First-principles data

Formula; Case; Method; Remark; Energy of the final state with respect to the neutral passivated site alone and a free NH3 molecule [eV]
Si dangling bond (two Si and one O back bonds) near the interface of HfO2 on Si(001) with a SiO2 interlayer; 0.5 Å into the Si from interface 4, the lower (001) face of Si against SiO2, total charge 0, reaction: Si-H + NH3 → Si-NH2 + H2; r²SCAN+rVV10; "one path at one site in one model; the products have a lower arrangement; not checked against measurements"; -0.14